Co4Cu (I4/m, #87) (at the lattice parameters of Ir4Cu) was studied in MVS, where its net magnetic moment μ equals 1.60 μB per atom.

Sn2CuO3 (P21/m) was studied in rev-vdW-DF2, where its net magnetic moment μ equals 0.04 μB per atom.